gaseous Nb(OMe)3, name: trimethoxoniobium
functional: binary-encounter-Bethe (BEB) theory on Hartree-Fock orbitals with an ωB97M-V threshold
remark: not checked against measurements; Hartree-Fock's electronic state may differ from DFT's
⟨σ_ion v⟩ for Maxwellian electrons at kT_e = 2 eV: 2e-15 m³/s
⟨σ_ion v⟩ for Maxwellian electrons at kT_e = 3 eV: 8.2e-15 m³/s
⟨σ_ion v⟩ for Maxwellian electrons at kT_e = 5 eV: 3.3e-14 m³/s
⟨σ_ion v⟩ for Maxwellian electrons at kT_e = 10 eV: 1.4e-13 m³/s

gaseous TiF4(thf), name: tetrafluoro(tetrahydrofuran)titanium
functional: binary-encounter-Bethe (BEB) theory on Hartree-Fock orbitals with an ωB97M-V threshold
remark: not checked against measurements; Hartree-Fock's electronic state may differ from DFT's
⟨σ_ion v⟩ for Maxwellian electrons at kT_e = 2 eV: 8.3e-17 m³/s
⟨σ_ion v⟩ for Maxwellian electrons at kT_e = 3 eV: 1.1e-15 m³/s
⟨σ_ion v⟩ for Maxwellian electrons at kT_e = 5 eV: 1e-14 m³/s
⟨σ_ion v⟩ for Maxwellian electrons at kT_e = 10 eV: 7.6e-14 m³/s